AuGa (space group Pnma) / revTPSS (remark: doubtful: the k-mesh, or the interpolation on it, may be too coarse) / mean density of states in a window of roughly ±0.4 eV centred on E_F 0.280 states/eV per atom